Simulation summary

Task: estimate the DFT (LDA) result for CoSnO3 (R-3) (compare: mixture).
Answer: LDA equilibrium volume 10.84 Å3/atom, LDA formation energy -1.389 eV atom⁻¹ and maximum atomic moment m_max within the LDA 2.40 μB

Q: What does DFT (r2SCAN) give for LiOsGe (Pnma)?
A: The crystallographic density D_x is 9.53 g/cm3, the decomposition energy ΔE_d (compound minus competing phases) is 140 meV/atom, the E_coh is 4.59 eV atom⁻¹ and the density of states at the Fermi level is 0.48 per eV per atom.

Task: estimate the hybrid DFT (HSE06) result for Pt2SeS (P-4m2).
Answer: mean atomic volume 20 Å3/atom

Task: estimate the hybrid DFT (HSE06) result for Cu2AlBS4 (P-42m).
Answer: magnetic moment 0.0 μB per atom

Task: estimate the r2SCAN+U result for Cs2TlCrF6 (Fm-3m).
Answer: crystallographic density D_x 5.48 g/cm3 and decomposition energy ΔE_d (compound minus competing phases) -28 meV/atom

Q: What does DFT-PBE give for HfIr (Cmcm)?
A: The crystallographic density D_x is 17.01 g/cm3, the decomposition energy ΔE_d (compound minus competing phases) is 48 meV/atom, the E_coh is 7.77 eV atom⁻¹ and the density of states at the Fermi level is 0.55 per eV per atom.

Task: estimate the DFT (r2SCAN) result for Li2MgHfO4 (I-4m2).
Answer: mean atomic volume 10 Å3/atom

Q: What does DFT-PBE give for Hf3Os3BeSi2 (P-62m) (compare: mixture)?
A: The volume per atom (PBE) is 15.10 Å3/atom and the formation energy (DFT-PBE) is -0.786 eV atom⁻¹.